Computed values

CaYAuSi3 (Fmmm) by DFT (r2SCAN) → N(E$_F$) including spin-orbit coupling 0.38 per eV per atom
Sc$_6$HfAl (P4/mmm, No. 123) by DFT (r2SCAN) → N(E$_F$) including spin-orbit coupling 1.04 per eV per atom, atomization energy per atom with SOC 4.25 eV per atom